Y3Pd4As4 (yttrium palladium arsenide) [Immm] / HSE06 hybrid DFT / density of states within about 0.4 eV of the Fermi level 0.265 states/eV per atom
Co [P4132], -3% biaxial strain in the (110) plane / r2SCAN meta-GGA / density of states within about 0.4 eV of the Fermi level 0.887 states/eV per atom / spin polarisation near the Fermi level -71.21 % / largest spin moment on one atom 1.958 μB / energy relative to the unstrained cell 22.67 meV/atom / mean in-plane stress, positive in tension -11.45 GPa; vs measured: unstrained Co (phase not stated): ordered moment 1.71 μB (for Co, net of 3d and 4s parts, neutron diffraction)